Computed values

crystal; symmetry; case; theory; electron affinity [eV]; experimental value
GaSb-I(110) surface; -; film 4.4 angstroms in thickness; DFT-HSE06; 3.65; electron affinity = 4.06 eV (single crystal, (110) face, photoelectric threshold minus gap)
RbLaO2; R-3m; (11-20) surface, 7.5 Å film; PBE+D3; 1.09; -